Relaxed structures from a DFT study of Li on Ga's site next to Si on Ga's site in Ga2O3 (C2/m); on the Ga site with 4 O at a mean 1.84 Å and the Ga site with 4 O at a mean 1.84 Å

They can include metastable forms, forms that only their symmetry keeps from distorting, and reference structures, such as a clean host or a free molecule. Many lattices were held, and may come from another functional. Learned potentials proposed many of the starting structures, and made any amorphous part.

A supercell with the defect (66 Ga, 1 Li, 102 O and 1 Si atoms, charge +1, net moment 2 μB), relaxed in HSE06:
170
Lattice="-3.3507 -4.5598 -11.2842 -1.3888 -12.1593 5.641 -10.8679 6.0797 -5.6454" pbc="T T T"
Ga -13.54 1.52 -15.274
O -13.066 -4.557 -13.484
O -13.054 -1.514 -13.503
O -13.083 1.512 -13.508
Ga -10.166 -3.016 -12.964
Ga -10.203 0.037 -12.959
O -9.211 -1.477 -12.655
O -9.204 -4.544 -12.618
Ga -13.412 -3.024 -12.353
Ga -13.407 -6.077 -12.332
Ga -13.405 0.002 -12.344
O -11.515 -3.035 -11.662
O -11.509 -6.082 -11.649
O -5.407 -4.553 -11.631
O -11.516 0.004 -11.648
O -13.537 -7.595 -10.865
O -7.453 -6.08 -10.917
O -13.56 -4.588 -10.899
O -7.466 -3.039 -10.911
O -13.558 -1.527 -10.925
Ga -11.656 -7.645 -10.272
Ga -11.673 -4.51 -10.32
Ga -11.681 -10.663 -10.233
Ga -5.56 -6.081 -10.24
Ga -5.58 -3.04 -10.228
Ga -11.681 -1.509 -10.233
Ga -11.663 1.507 -10.249
O -9.763 1.511 -9.952
O -9.783 -7.599 -9.892
O -3.648 -6.079 -9.923
O -9.774 -1.529 -9.912
O -9.809 -4.584 -9.83
Ga -8.771 -9.124 -9.622
Ga -8.771 -6.09 -9.612
Ga -8.796 -3.049 -9.611
Ga -8.784 -0.008 -9.623
O -12.034 -12.157 -9.087
O -5.896 -7.6 -9.085
O -11.922 -6.075 -9.055
O -5.911 -4.565 -9.069
O -12.004 -3.054 -9.084
O -5.905 -1.514 -9.078
O -12.02 0.003 -9.078
O -11.96 3.061 -9.146
O -11.963 -9.123 -8.924
O -8.283 -9.132 -7.86
O -8.339 -0.013 -7.851
O -8.379 -12.133 -7.849
O -8.381 -6.094 -7.828
O -8.36 -3.069 -7.834
Ga -5.446 -13.678 -7.305
Ga -5.429 -10.642 -7.306
Si -11.522 -9.106 -7.32
Ga -5.45 -7.604 -7.305
Ga -5.408 -4.559 -7.308
Ga -11.624 -3.036 -7.305
Ga -5.421 -1.514 -7.303
Ga -11.561 -0.002 -7.3
Ga -11.564 3.047 -7.339
O -10.666 -10.515 -7.076
Li -11.605 -6.227 -7.115
O -4.444 -12.166 -7.004
O -4.446 -9.118 -7.014
O -10.605 -7.82 -7.029
O -4.444 -6.091 -7.012
O -4.433 -3.036 -7.029
O -10.592 -1.538 -7.015
O -10.58 1.525 -7.035
O -10.575 4.563 -7.008
O -10.591 -4.572 -6.892
Ga -8.686 -13.664 -6.691
Ga -8.649 -10.62 -6.69
Ga -8.718 -7.63 -6.692
Ga -8.595 -4.578 -6.651
Ga -2.509 -3.03 -6.722
Ga -8.673 -1.529 -6.683
Ga -8.667 1.515 -6.701
O -12.78 -9.151 -6.223
O -6.798 -13.674 -6.015
O -6.77 -10.646 -6.009
O -6.786 -7.605 -6.009
O -6.747 -4.57 -6.001
O -6.772 -1.525 -6.013
O -6.777 1.513 -6.016
O -12.98 -6.072 -5.899
O -8.851 -12.138 -5.298
O -8.826 -9.142 -5.282
O -8.821 -6.096 -5.288
O -2.659 -4.537 -5.292
O -8.805 -3.042 -5.268
O -2.683 -1.594 -5.284
O -8.832 -0.004 -5.285
O -8.829 3.043 -5.29
Ga -6.951 -12.156 -4.603
Ga -6.94 -9.12 -4.598
Ga -13.065 -7.509 -4.59
Ga -6.922 -6.095 -4.598
Ga -6.924 -3.04 -4.584
Ga -6.936 -0.007 -4.611
Ga -6.95 3.032 -4.609
O -11.109 -4.545 -4.438
O -5.05 -15.201 -4.286
O -5.041 -12.157 -4.285
O -5.029 -9.113 -4.279
O -11.152 -7.585 -4.274
O -5.009 -6.076 -4.276
O -5.023 -3.049 -4.27
O -11.148 -1.519 -4.266
O -5.026 -0.011 -4.269
O -11.155 1.522 -4.276
Ga -4.079 -13.681 -3.982
Ga -4.064 -10.636 -3.975
Ga -10.184 -9.118 -3.997
Ga -4.035 -7.6 -3.978
Ga -10.16 -6.074 -3.998
Ga -4.016 -4.557 -3.994
Ga -10.152 -3.028 -3.978
Ga -4.028 -1.529 -3.995
Ga -10.167 0.005 -3.981
Ga -10.173 3.044 -3.994
O -7.278 -10.643 -3.439
O -7.285 -7.6 -3.441
O -7.283 -4.569 -3.434
O -7.28 -1.518 -3.437
O -7.279 1.516 -3.446
O -3.573 -13.665 -2.23
O -3.57 -10.634 -2.216
O -9.721 -9.125 -2.223
O -3.58 -7.603 -2.204
O -9.729 -6.064 -2.213
O -3.576 -4.559 -2.214
O -9.721 -3.053 -2.193
O -3.599 -1.516 -2.208
O -3.626 1.536 -2.2
Ga -6.812 -10.652 -1.664
Ga -6.829 -7.601 -1.669
Ga -6.818 -4.564 -1.663
Ga -6.815 -1.512 -1.67
O -5.808 -12.162 -1.37
O -5.846 -9.118 -1.382
O -5.839 -6.083 -1.369
O -11.958 -4.547 -1.364
O -5.845 -3.04 -1.359
Ga -10.054 -7.608 -1.069
Ga -3.921 -6.081 -1.051
Ga -3.924 -3.041 -1.055
Ga -3.933 0.006 -1.054
Ga -3.872 -12.154 -1.047
Ga -3.946 -9.121 -1.04
Ga -10.062 -4.568 -1.035
O -2.058 -9.108 -0.361
O -8.177 -7.592 -0.376
O -2.036 -6.077 -0.361
O -2.036 -3.033 -0.385
O -8.159 -4.565 -0.324
O -4.131 -10.596 0.365
O -4.096 -7.587 0.368
O -10.207 -6.048 0.382
O -4.093 -4.554 0.358
Ga -2.232 -10.662 1.023
Ga -2.2 -7.603 1.05
Ga -2.199 -4.562 1.041
O -6.44 -9.108 1.369
O -6.434 -6.069 1.372
Ga -5.443 -7.594 1.649
Ga -5.454 -10.632 1.659
O -2.514 -9.132 2.199
O -2.534 -6.084 2.205
O -2.56 -12.127 2.271
Ga -2.085 -12.151 4.023
